crystal & symmetry & system & functional & energy of formation [eV] \\
\hline
Mo2SiGe3 & Pmc21 & neutral Ge interstitial, 24-atom cell, from the pure elements & DFT (PBEsol) & 5.55 \\